Formula & System & Functional & Remark & ⟨ICOHP⟩ of intact Ti–Si back bonds before modification (lifted surface Ti bearing 5 added Br) [eV] & Post-modification average ICOHP of the intact back-bonds to Si from a raised surface Ti coordinated to 5 added Br [eV] \\
\hline
rearranged bare C54-TiSi2(001) carrying 11.5 adsorbed Br per nm² & 1.57 nm^2 surface supercell & r2SCAN+rVV10 & a rebuilt layer, which a real surface needn't reach; from a provisional projection & -2.27 & -2.58 \\